At the r²SCAN level, Co2Ni8Pt5 in C2/m shows a shear modulus of 88 GPa and a Young's modulus of 231 GPa.
At the r²SCAN level, Mg3Ga8As10 in P3m1 shows a shear modulus of 39 GPa and a Young's modulus of 98 GPa.
At the r²SCAN+rVV10 level, Ba5Sc2NbO9Br2 in P4mm shows a shear modulus of 45 GPa and a Young's modulus of 112 GPa.
At the r²SCAN level, Cs3Bi7O9Te3 in P63 shows a shear modulus of 9 GPa and a Young's modulus of 22 GPa.
At the r²SCAN+rVV10 level, Y2Ge3Cl in Cmcm shows a shear modulus of 53 GPa and a Young's modulus of 130 GPa.
According to r²SCAN, TaWB2 in Pmmn has a shear modulus of 218 GPa and a Young's modulus of 536 GPa.
At the r²SCAN+rVV10 level, Rb4Y2CdHfO8 in Cmce shows a shear modulus of 50 GPa and a Young's modulus of 127 GPa.
At the r²SCAN+rVV10 level, titanium dioxide(B) shows a shear modulus of 67 GPa and a Young's modulus of 182 GPa. As measured, TiO2 (phase not stated) has a shear modulus of 113 GPa (polycrystal, 298 K) and a Young's modulus of 283 GPa (298 K, isotropic average from single-crystal elastic constants).
According to r²SCAN, SrRhGe3 in I4mm has a shear modulus of 41 GPa and a Young's modulus of 106 GPa.
According to r²SCAN, lutetium stannate (Lu2Sn2O7) in Fd-3m has a shear modulus of 105 GPa and a Young's modulus of 267 GPa.
According to GGA-PBEsol, Ta2ZnC in P-3m1 has a shear modulus of 110 GPa and a Young's modulus of 278 GPa.
According to r²SCAN, RbAlP2 in P212121 has a shear modulus of 19 GPa and a Young's modulus of 47 GPa.